Computed values

Compound	Case	Theory	Remark	Cobalt 2p3/2 core-electron binding energy shift (ΔCEBE) from the same level in the substrate [eV]
bare Co(0001)	surface Co atom (bonded to 9 Co, and to C of the adsorbate; level with the adsorbate-free surface's top heavy atom) beside intact adsorbed RuCp2, coverage 1.19 per nm²	RPBE ΔSCF on r²SCAN+rVV10 geometries	its lab check passed, but had no case like this; partly dissociated, with a bond stretched by over 18%; at best metastable, as a reacted form is lower; about the mean of a spin-split line	-0.20